Calculated properties

compound, space group, case, functional, remark, substitution energy [eV]
rhombohedral CaAuAl4Ge2, R-3m, "lead substituting for aluminum (Pb_Al) (next to 1 Au and 3 Ge), 1/16 substitution", rev-vdW-DF2, doubtful: it includes the strain energy of another functional's geometry, 1.37
BiInMn2O6, R3, "Co substituting for Mn (site 1 of 2), 1 in 8", r2SCAN+rVV10, doubtful: it includes the strain energy of another functional's geometry, 2.38
monoclinic MgCdIn4O8, C2/m, "lead substituting for indium (Pb_In) (6-fold site), 1/8 substitution", MACE-MPA-0 (machine-learned potential), -, 2.05
tetragonal Sc2MnGe2, P4/mbm, "molybdenum substituting for manganese (Mo_Mn), 1/6 substitution", DFT-r2SCAN, not the ground state, 0.45